Calculated properties

compound, symmetry, case, method, remark, engineering strain corresponding to the ideal tensile strength [%]
hexagonal Be, "P6_3/mmc, No. 194", "under uniaxial tension along [0001], all other stress components relaxed", r2SCAN, not checked against measurements, 17.5
trigonal Hf1 S2, "P-3m1, No. 164", "1T polytype, uniaxial tension along [2-1-10], all other stress components relaxed", optB88-vdW, not checked against measurements; in r2SCAN+rVV10 an instability sets in before the peak, 24.6
cubic S1 Zn1, "F-43m, No. 216", "under uniaxial tension along [111], all other stress components relaxed", PBEsol, not checked against measurements, 15
orthorhombic P, "Cmce, No. 64", "black-P-type (axes a < c < b), uniaxial tensile stress along [010]", optB88-vdW, not checked against measurements; in r2SCAN+rVV10 an instability sets in before the peak, 11.2